Simulation summary

scandium nickel germanide (Sc2NiGe2) (space group C2/m) was studied in DFT-r2SCAN, where its saturation magnetic polarisation Js equals 0.081 T and its spin polarization ratio at the Fermi level equals 43 %.
Within r2SCAN+U, NaPuCl4 (space group P4/mmm) is found to have a saturation magnetic polarisation Js of 0.38 T.
manganese nickel ruthenium silicide (MnNiRuSi) (space group F-43m) was studied in DFT-r2SCAN, where its saturation magnetic polarisation Js equals 1.18 T and its spin polarization ratio at the Fermi level equals 57 %.
tantalum tungsten selenide (Ta3WSe8) (space group Cm) was studied in r2SCAN+rVV10, where its saturation magnetic polarisation Js equals 0.041 T and its spin polarization ratio at the Fermi level equals 39 %.